- TaHfRu6 [P4/mmm]: DFT (PBEsol) electrical resistivity at 300 K 21.4 uOhm cm